Simulation summary

pristine β-Si3N4(10-10), Si atom (bonded to 4 Cl) of intact adsorbed SiCl4, coverage 0.76 per nm² | HSE06 ΔSCF on r²SCAN+rVV10 geometries (remark: its lab check passed, but had no case like this; at best metastable, as a reacted form is lower; less sure, as electrons probably drifted into a level that the hole pulls down) | Si 2p3/2 binding energy (referenced to the vacuum level of the adsorbate-free surface, calibrated to one measured line) 110.34 eV | EB(Si 2p3/2) − EB(substrate Si 2p3/2) 2.91 eV
Cl-terminated Si0.5Ge0.5(100)-(2×1) (one Cl per dimer atom), surface Si atom (bonded to Si and 2 Ge, and to O of the adsorbate; 2.7 Å below the adsorbate-free surface's top heavy atom) beside intact adsorbed O2, coverage 0.82 per nm² | PBEsol ΔSCF on r²SCAN+rVV10 geometries (remark: one random arrangement of the alloy; at best metastable, as a reacted form is lower; a bond of the surface opens) | Si 2p3/2 binding energy (referenced to the vacuum level of the adsorbate-free surface, calibrated to one measured line) 105.84 eV | EB(Si 2p3/2) − EB(substrate Si 2p3/2) 0.47 eV